monoclinic calcium diantimonide (space group P21/m) by r²SCAN+rVV10 => elastic constant (C44) 31.2 GPa, elastic constant (C55) 18.0 GPa, elastic constant (C66) 33.4 GPa, elastic constant (C15) 7.4 GPa, elastic constant (C25) -6.1 GPa, elastic constant (C35) 3.7 GPa
orthorhombic MgCrO3 (space group Pnma) by r²SCAN+U shifted to the HSE06 gap => refractive index at 589 nm (along a) 4.17, refractive index at 589 nm (along b) 2.78, refractive index at 589 nm (along c) 3.34